Simulation summary

| Compound | Space group | Case | Functional | Remark | Surface energy [J/m²] |
|---|---|---|---|---|---|
| Hf3SiC | Cmcm | (110) surface, 9.7 Å film | DFT (PBEsol) | - | 2.7 |
| Hf2Si | P-62m | (10-10) surface, 12.5 Å film | HSEsol | doubtful: it includes the strain energy of another functional's geometry | 2.5 |
| Cu2Hf2Pd(101) surface | P4/mbm | 12.3-Å-thick slab | r2SCAN+SOC | doubtful: it includes the strain energy of another functional's geometry | 2.0 |
| CoH6LaSr(110) surface | F-43m | 7.7-Å-thick slab | DFT (PBEsol) | - | 0.9 |
| Cr2Rh3(101) surface | I4/mmm | 7.8-Å-thick slab | PET-OMat-S (machine-learned potential) | - | 2.5 |
| In6La(101) surface | P4/nbm | 7.8-Å-thick slab | DFT (PBEsol) | - | 0.7 |
| Cu2HgS2Se2Si(110) surface | Fmm2 | 13.9-Å-thick slab | r2SCAN+SOC | doubtful: it includes the strain energy of another functional's geometry | 0.5 |
| Pd2TiZn3(110) surface | P4mm | 4.5-Å-thick slab | hybrid DFT (HSE06) | doubtful: it includes the strain energy of another functional's geometry | 1.2 |
| CaCdPd(001) surface | Pnma | 8.4-Å-thick slab | hybrid DFT (HSE06) | doubtful: it includes the strain energy of another functional's geometry | 0.9 |
| Ni4Rh5(101) surface | I4/mmm | 13.2-Å-thick slab | DFT (PBEsol) | - | 2.6 |
| MgGa2 | I4/mmm | (110) surface, 8.6 Å film | hybrid DFT (HSE06) | doubtful: it includes the strain energy of another functional's geometry | 0.6 |
| Mo4Ta5(110) surface | I4/mmm | 6.8-Å-thick slab | DFT (LDA) | doubtful: it includes the strain energy of another functional's geometry | 3.2 |
| Cu5Ni4(101) surface | I4/mmm | 9.5-Å-thick slab | r2SCAN+rVV10 | doubtful: it includes the strain energy of another functional's geometry | 2.5 |
| RhRuTiZn(110) surface | F-43m | 8.5-Å-thick slab | PET-OMat-S (machine-learned potential) | - | 1.9 |
| Ge2Ni6Si(10-10) surface | P-62m | 11.1-Å-thick slab | DFT (LDA) | doubtful: it includes the strain energy of another functional's geometry | 2.2 |
| Al3CuRh2(110) surface | P4/mmm | 8.3-Å-thick slab | vdW-DF-cx | doubtful: it includes the strain energy of another functional's geometry | 2.1 |